α-cristobalite SiO2(101) with 4.9 single silanols per nm², O atom (bonded to C and Ti; one of 4 alike) of intact adsorbed Ti(OEt)4, coverage 0.61 per nm² by r2SCAN on r2SCAN+rVV10 geometries -> Bader charge on O in the ground state -1.14 e, QTAIM charge of O in the presence of the core hole, including the hole's charge -0.68 e, adsorbate Bader electron gain in the core-hole state (overstates charge transfer) 0.06, spread of initial-state O 1s binding-energy shifts over like sites (maximum minus minimum) 0.22 eV
an isolated pair of neutral He and Sn atoms, lowest electronic state found, relative to the separate atoms by scalar-relativistic CCSD(T) (remark: not checked against measurements) -> interaction potential at an internuclear distance of 1.4 Å 4.227 eV, interaction potential at an internuclear distance of 1.5 Å 2.863 eV, interaction potential at an internuclear distance of 1.6 Å 1.964 eV, interaction potential at an internuclear distance of 1.8 Å 0.950 eV, interaction potential at an internuclear distance of 2 Å 0.463 eV, interaction potential at an internuclear distance of 2.2 Å 0.219 eV
Al adatom on the Al/Cu-terminated (20-1) surface of C2/m CuAl, most stable displacive 1×1 reconstruction found, indexed in the β = 125° cell by r2SCAN (remark: not checked against measurements; this form of the face wouldn't be stable in equilibrium) -> effective formation energy (stoichiometric bulk reference, 300 °C) 0.35 eV
polar orthorhombic (space group No. 29) HfO2 co-substituted with Al (6.25% of cation sites) and Ti (3.12% of cation sites) plus compensating O-site vacancies (1.56% of O sites), fully relaxed, one Hf29Al2TiO63 SQS, lowest unconstrained polarization switching pathway found for 32 f.u. by r2SCAN+rVV10 (remark: the saddle is unconfirmed) -> transition-state volume per cation 32.93 Å³, calculated electronic band gap (at the transition state) 3.61 eV
adsorbate-free Co(0001), Cl atom (bonded to 3 Co of the surface; one of 2 alike) of the adsorbed product of the step MoO2Cl* → MoO2* + Cl* (earlier: MoO2Cl2 dissociates at its bond to Cl), surface coverage 1.19 nm⁻² by RPBE ΔSCF on r2SCAN+rVV10 geometries (remark: not checked against measurements; the product may have lower forms) -> ΔEB(Cl 2p3/2) relative to Mo-bonded Cl in MoO2Cl2 gas with the surface's pre-adsorption work function added -2.96 eV
dissociative electron ionisation of an isolated SiClBrI2 molecule into SiClI2⁺, atomic bromine and 2 outgoing electrons by PBE0-D3(BJ)//ωB97X-D3(BJ) (remark: not checked against measurements) -> thermodynamic energy threshold E_thr at 0 K 11.08 eV
Ti diffusion along the Σ9 (114)[1-10] symmetric tilt grain boundary in bcc W by PBEsol (remark: the same calculation in r2SCAN missed its lab check) -> Ti–V pair migration energy along [1-10] (W sites) 2.40 eV, Ti–V pair migration energy along [22-1] (W sites) 2.47 eV, Em(Ti_i) along [1-10], interstitial or interstitialcy 1.36 eV, Em(Ti_i) along [22-1], interstitial or interstitialcy 2.26 eV
PH/Rh(111) by optB88-vdW//rev-vdW-DF2 (remark: the same calculation in rev-vdW-DF2 missed its lab check) -> ΔE_form (ref. PH3(g) and H2(g)) -2.08 eV